- transition state of the gas-phase ligand exchange Cu(dmap)2 + AlH(CH3)2 → CuH(dmap) + Al(dmap)(CH3)2, doublet path, step 2 of 2; dmap: 1-dimethylamino-2-propoxide: ωB97X-D3(BJ) magnitude of the imaginary vibrational frequency 97 1/cm, net charge of the first reactant fragment from Hirshfeld population analysis 0.20 e, spin density summed over the first reactant's atoms 0.82
- monoclinic HfO2 in P21/c, Sc on Hf's site next to Y on Hf's site, charge -1, spin 1/2, about C1 symmetry, nucleus: Y with 7 O at 2.18 to 2.37 Å, part of the defect, 3.63 Å from the atom with the most spin: PBEsol on HSE06 geometries (remark: this charge is never the stable one) local spin population from Voronoi analysis -0.001 electrons
- Au in Fm-3m, Fe diffusion by exchange with a vacancy, Au-site substitutional–vacancy pair, vacancy also on the Au site: RPBE on r2SCAN geometries (remark: not checked against measurements) E_m (3D) 0.72 eV, E_saddle,max (solute hops) − E_min (solute–vacancy pair) 0.72 eV, E_b(solute–vacancy), with E_b > 0 for attraction 0.02 eV
- HfO4Si in I4_1/amd, B–Si complex (B_{Si}–Si_{Hf}), charge 0, spin 1/2, about C1 symmetry, nucleus: O with 2 Si at 1.67 to 1.86 Å and 1 Hf at 2.24 Å, 2.48 Å from the atom with the most spin: r2SCAN on HSE06 geometries (remark: a lower, rearranged state exists; in a test radical the isotropic part was over 25% off the all-electron value) isotropic hyperfine interaction with the oxygen-17 nucleus -14.6 MHz, anisotropic ¹⁷O hyperfine coupling constant b (A∥ = a + 2b) -7.60 MHz